First-principles data

Formula & Symmetry & Theory & Mean interband ε2 from 800 to 2500 nm \\
\hline
orthorhombic ScZr2Ni4Ge4 & Immm & r²SCAN & 25 \\
Ni3CuBe2 & P4/mmm & r²SCAN & 38 \\
hexagonal Hf2Ta3Ir & P63/mmc & r²SCAN & 40 \\
hexagonal Sc3RuPd2Ga3 & P-62m & r²SCAN & 34 \\
monoclinic LaCuGa & C2/m & r²SCAN & 31 \\
orthorhombic Y3Ge2S & Immm & r²SCAN & 17 \\
hexagonal Y2TiIr3 & P63/mmc & r²SCAN & 38 \\
tetragonal SrFe4Al8 & I4/mmm & r²SCAN & 33 \\
tetragonal Ru4RhPt4 & I4/mmm & r²SCAN & 126 \\
tetragonal LaRuGe & P4/nmm & r²SCAN & 19 \\
orthorhombic ScZnIn2 & Ama2 & r²SCAN & 47 \\
GdNiP & P63/mmc & r²SCAN & 15 \\
ScAg2Au8 & C2/m & r²SCAN & 54 \\
cubic HfPdZnIn & F-43m & r²SCAN & 16 \\
orthorhombic RuIrGe2 & Pmc21 & r²SCAN & 17 \\
HfTiSnC & P-3m1 & r²SCAN & 24 \\
monoclinic Ti2Pt4Zn3 & C2/m & r²SCAN & 34 \\
6H-CaAlSi & P63/mmc & r²SCAN & 13 \\
tetragonal Zn2SnSb2 & I4cm & r2SCAN+rVV10 & 33 \\
cubic ScCu4Al & F-43m & r²SCAN & 59 \\
Sc2ZrInB & P4/mmm & r²SCAN & 24 \\
orthorhombic ScRhIrZn & Pmmm & r²SCAN & 22 \\
Sc2PtGa3 & P3m1 & r²SCAN & 24 \\
orthorhombic IrSi2 & Cmce & r²SCAN & 18 \\
Ca2LaIr2 & Immm & r²SCAN & 22 \\
monoclinic Pd6Au2Bi & C2/m & r²SCAN & 61 \\
monoclinic Pt5Au & C2/m & r²SCAN & 61 \\
hexagonal Ba2Ca3Si7 & P-62m & r²SCAN & 15 \\
tetragonal FePt6Au & P4/mmm & r²SCAN & 62 \\
rhombohedral Ba3La3ScTe8 & R-3m & r2SCAN+rVV10 & 1.5 \\
tetragonal VAlGe & P4/nmm & r²SCAN & 17 \\
SrLa4As5 & Immm & r2SCAN+rVV10 & 7.3 \\